DD-PBE0 on HSE06 geometries predicts that the calcium–tin complex (Ca_Hf–Sn_Hf) in monoclinic HfO2 [#14] (charge -1, spin 1/2, about C1 symmetry, nucleus: O with 1 Sn at 2.00 Å, 1 Hf at 2.09 Å, 1 O at 2.16 Å and 1 Ca at 2.44 Å, with the most spin) (remark: this charge is never the stable one) has a ¹⁷O hyperfine coupling (A_xx + A_yy + A_zz)/3 of -44.7 MHz, a ¹⁷O dipolar hyperfine coupling T (A∥ = a_iso + 2T) of -78.6 MHz and a Voronoi spin population of the atom of 0.488 electrons.

PBEsol on HSE06 geometries gives Ca on Ga's site next to N on O's site in beta-Ga2O3 [C2/m] (charge +3, spin 1/2, on the O site with 3 Ga at a mean 1.91 Å and the Ga site with 6 O at a mean 2.00 Å, about C1 symmetry, nucleus: O with 1 N at 1.36 Å and 2 Ga at 2.02 to 2.15 Å, 1.36 Å from the atom with the most spin) a ¹⁷O hyperfine coupling (A_xx + A_yy + A_zz)/3 of -11.1 MHz, a ¹⁷O dipolar hyperfine coupling T (A∥ = a_iso + 2T) of -22.4 MHz and a Voronoi spin population of the atom of 0.128 electrons.

DD-PBE0 on HSE06 geometries gives osmium on the zirconium site (Os_Zr) in monoclinic ZrO2 (charge -3, spin 1/2, about C1 symmetry, nucleus: O with 1 Os at 1.97 Å and 2 Zr at 2.00 to 2.12 Å, 1.97 Å from the atom with the most spin) (remark: this charge is never the stable one) a ¹⁷O hyperfine coupling (A_xx + A_yy + A_zz)/3 of -2.36 MHz, a ¹⁷O dipolar hyperfine coupling T (A∥ = a_iso + 2T) of -10.2 MHz, an eQV_zz/h at the ¹⁷O nucleus of -2.28 MHz and a Voronoi spin population of the atom of 0.073 electrons.

r²SCAN on HSE06 geometries predicts that the yttrium–hydrogen complex (Y_Ti–H_i) in anatase (TiO2) (charge +1, spin 1/2, about Cs symmetry, nucleus: O with 2 Ti at 2.13 Å and 1 Y at 2.34 Å, with the most spin) (remark: a lower, rearranged state exists; in a test radical the isotropic part was over 25% off the all-electron value) has a ¹⁷O hyperfine coupling (A_xx + A_yy + A_zz)/3 of -98.3 MHz and a ¹⁷O dipolar hyperfine coupling T (A∥ = a_iso + 2T) of -124 MHz.

PBEsol on HSE06 geometries predicts that the calcium–zirconium complex (Ca_Al–Zr_Al) in α-Al2O3 (charge +2, spin 1, about C1 symmetry, nucleus: O with 4 Al at 1.87 to 2.19 Å and 1 O at 2.14 Å, with the most spin, mean of 2 alike) has a ¹⁷O hyperfine coupling (A_xx + A_yy + A_zz)/3 of -17.0 MHz, a ¹⁷O dipolar hyperfine coupling T (A∥ = a_iso + 2T) of -31.9 MHz, an eQV_zz/h at the ¹⁷O nucleus of -6.14 MHz and a Voronoi spin population of the atom of 0.397 electrons.

r²SCAN on HSE06 geometries gives yttrium on the lanthanum site (Y_La) in hexagonal La2O3 (charge +1, spin 1/2, about C1 symmetry, nucleus: O with 1 Y at 2.26 Å and 3 La at 2.38 to 2.52 Å, 2.96 Å from the atom with the most spin) (remark: in a test radical the isotropic part was over 25% off the all-electron value) a ¹⁷O hyperfine coupling (A_xx + A_yy + A_zz)/3 of -11.9 MHz and a ¹⁷O dipolar hyperfine coupling T (A∥ = a_iso + 2T) of -13.6 MHz.

DD-PBE0 on HSE06 geometries gives Mn on Hf's site in HfZrO4 [Pc] (polar orthorhombic phase, Hf and Zr in alternate (001) planes, charge -1, spin 2, about C1 symmetry, nucleus: O with 1 Mn at 1.93 Å, 1 Hf at 2.14 Å and 1 Zr at 2.19 Å, 1.93 Å from the atom with the most spin) a ¹⁷O hyperfine coupling (A_xx + A_yy + A_zz)/3 of 0.64 MHz, a ¹⁷O dipolar hyperfine coupling T (A∥ = a_iso + 2T) of 2.30 MHz, an eQV_zz/h at the ¹⁷O nucleus of -3.70 MHz and a Voronoi spin population of the atom of 0.009 electrons.

PBEsol on HSE06 geometries predicts that cobalt on the hafnium site (Co_Hf) in hafnon (HfSiO4) (charge -3, spin 1, about C2v symmetry, nucleus: O with 1 Si at 1.59 Å, 1 Hf at 2.11 Å and 1 Co at 2.27 Å, 2.27 Å from the atom with the most spin, mean of 2 alike) has a ¹⁷O hyperfine coupling (A_xx + A_yy + A_zz)/3 of -13.7 MHz, a ¹⁷O dipolar hyperfine coupling T (A∥ = a_iso + 2T) of -1.50 MHz, an eQV_zz/h at the ¹⁷O nucleus of -2.56 MHz and a Voronoi spin population of the atom of 0.015 electrons.